{"formula": "Hf4BN3", "sg": "Pm-3m", "xc": "AM05", "heat of formation [eV atom⁻¹]": -1.78}
{"formula": "Bi4S2SeTe3", "sg": "Imm2", "xc": "HSE06 hybrid DFT", "remark": "doubtful: it includes the strain energy of another functional's geometry", "heat of formation [eV atom⁻¹]": 0.01}
{"formula": "FrCrF6", "sg": "R-3m", "case": "spins ferromagnetic", "xc": "DFT (PBEsol)", "heat of formation [eV atom⁻¹]": -2.49}
{"formula": "Al3N2Sb", "sg": "Immm", "xc": "r2SCAN meta-GGA", "heat of formation [eV atom⁻¹]": -0.33}